{"formula": "Ba2Ir3PdSb4", "sg": "P-4m2", "case": "(001) surface, ending in half a plane of Ba over Sb", "xc": "r2SCAN", "work function Φ [eV]": 1.82}